Calculated properties

Q: What does DFT-LDA give for Mg3NCl2I (space group Pm, no. 6)?
A: The theoretical smallest valence-to-conduction band gap at the same k-point is 2.093 eV.